Task: estimate the DFT (r2SCAN) result for CdSiP2 [P-4m2].
Answer: net magnetic moment μ 0.00 μB per atom

Task: estimate the DFT (r2SCAN) result for Cu2ZnSiTeSe3 [Cm].
Answer: compression modulus 67 GPa

Q: What does the study of a defect in HSE06 (with r2SCAN's lattice and size correction) give for substitutional chlorine on the sulfur site in monoclinic Y3BiS6 [P21/m, No. 11]?
A: The defect acceptor ionization energy EA − EV calculated with HSE06 is 2.15 eV, the HSE06 ionization energy of the deepest defect level, measured from the nearer band edge is 0.47 eV and the HSE06 donor transition level of the dopant below the conduction-band minimum is 0.47 eV.

Q: What does r2SCAN, without spin-orbit coupling, averaged at 300 K, over all directions give for ZnGa2O4 spinel?
A: The average hole effective mass is 2.07 m_0.

Q: What does an optimally tuned hybrid with spin-orbit coupling give for orthorhombic LaYO3?
A: The calculated VBM–CBM gap is 6.98 eV.

Task: estimate the r2SCAN+rVV10 result for tetragonal Cd11Zn4AuTe16 [I-42m, No. 121].
Answer: mean atomic volume 32.5 A^3/atom

Q: What does DFT (r2SCAN) give for orthorhombic NbPdGe(001) surface [Pnma, No. 62]?
A: The WF is 4.29 eV.

Task: estimate the DFT (r2SCAN) result for hexagonal CrMn6Ge6 [P6/mmm, No. 191].
Answer: compression modulus 133 GPa

Q: What does a fit to the RPA's screening (on r2SCAN's bands) give for CuAu-ordered GaAlAs2 [P-4m2, No. 115]?
A: The range-separation parameter μ is 1.19 Å⁻¹.

Task: estimate the DFT (r2SCAN) result for triclinic Ag8CuHg4Ge3O16 [P1, No. 1] (remark: the magnetic order is undecided).
Answer: net magnetic moment μ 0.03 μB per atom

Task: estimate the DFT (PBEsol) result for tetragonal Y2MgGe2 [P4/mbm, No. 127].
Answer: mean formation energy of a set of vacancies 2.03 eV

Task: estimate the DFT (r2SCAN) result for stannite-type Cu2FeSnSe4.
Answer: mean atomic volume 23.0 A^3/atom

Task: estimate the r2SCAN+U result for triclinic AgV2O6 [P-1, No. 2].
Answer: ΔEf -1.86 eV atom⁻¹

Task: estimate the DFT (r2SCAN) result for monoclinic Sc2GeO5 [C2/c, No. 15].
Answer: ΔEf -3.07 eV atom⁻¹

Q: What does r2SCAN+rVV10 give for Fe8Al3 [R-3m]?
A: The net magnetic moment μ is 1.78 μB per atom.

Q: What does hybrid DFT (HSE06) give for monoclinic LiV3O8 [P21/m, No. 11]?
A: The calculated VBM–CBM gap is 3.03 eV.

Task: estimate the r2SCAN+rVV10 result for monoclinic Pd5Bi2 [C2/m, No. 12].
Answer: compression modulus 134 GPa

Task: estimate the r2SCAN+D4 result for rhombohedral AlGeSe [R-3m, No. 166].
Answer: sliding barrier ΔE_slide 1.22 meV/Å² and interlayer sliding barrier (at the harder gap if there are two) 1.22 meV/Å²

Q: What does G₀W₀@r2SCAN give for orthorhombic KNa5P2 [Immm, No. 71] (start: r²SCAN)?
A: The smallest vertical quasi-particle gap at the G₀W₀ level with an r²SCAN reference is 0.73 eV and the smallest vertical gap minus band gap by single-shot GW on r2SCAN orbitals is 0.00 eV.

Task: estimate the DFT (r2SCAN) result for tetragonal MgPd2Au [I4/mmm, No. 139].
Answer: shear modulus G 49 GPa and tensile modulus 131 GPa

Task: estimate the derived from HSE06, and from the study of doping limits (r2SCAN+rVV10, against HSE06's band edges) result for cubic Zn3BeTe4 [P-43m, No. 215].
Answer: Fermi energy range ΔEF between the two doping limits 2.41 eV

Task: estimate the hybrid DFT (HSE06) result for beta-Zr2O(PO4)2.
Answer: calculated VBM–CBM gap 6.06 eV

Task: estimate the DFT (r2SCAN) result for perovskite Ti3AlN(100) surface (remark: on the TiAl side of (100), next to Ti).
Answer: kinetic barrier to dissociation of surface-bound H2O with the r2SCAN meta-GGA 0.63 eV and energy of the H2O dissociation transition state with the r2SCAN functional -0.312 eV

Task: estimate the DFT (r2SCAN) result for CoGeO3 [C2/c].
Answer: net magnetic moment μ 0.00 μB per atom

Q: What does DFT (r2SCAN) give for monoclinic UFeGe (remark: the magnetic order is undecided)?
A: The largest atomic magnetic moment is 2.29 μ_B, the magnetisation μ0M is 0.00 T and the Fermi-level spin polarization magnitude is 0.00 %.

Task: estimate the DFT (r2SCAN) result for chalcopyrite-type ZnSnSb2(102) surface.
Answer: surface energy γ 0.56 J/m2

Task: estimate the r2SCAN+rVV10 result for tetragonal Y2Ni4GaGe3 [P-4m2, No. 115].
Answer: elongation of the equilibrium crystal shape 1.02, flatness of the Wulff polyhedron 1, relative area of the most exposed facet family in the Wulff construction 41 %, surface energy weighted by Wulff facet area fractions 1.74 J/m2, formation energy of a 5-nanometer particle -0.519 eV atom⁻¹ and sphericity of the equilibrium crystal shape 0.95

Task: estimate the RPBE result for orthorhombic Sc4AsTe3(201) surface [Cmmm, No. 65].
Answer: adsorption energy of intact NH3 (RPBE) -0.67 eV

Task: estimate the r2SCAN+U result for triclinic Mn24BrF47 [P1, No. 1].
Answer: largest atomic magnetic moment 4.28 μ_B, magnetisation μ0M 0.00 T and ferromagnetic stabilization energy relative to the lowest competing magnetic order -18 meV per magnetic atom

Q: What does DFT (r2SCAN) give for hexagonal WRh3 [P63/mmc, No. 194]?
A: The compression modulus is 312 GPa.

Q: What does r2SCAN+rVV10 give for triclinic CuZn16Sn15Sb16As16 [P1, No. 1]?
A: The mass per unit volume is 5.69 g/cm^3, the energy relative to competing phases is 34 meV per atom, the cohesive energy Ec is 2.89 eV atom⁻¹ and the DOS at EF is 0.18 per eV per atom.

Task: estimate the DFT (r2SCAN) result for monoclinic In5As3Se3 [Cm, No. 8].
Answer: compression modulus 37 GPa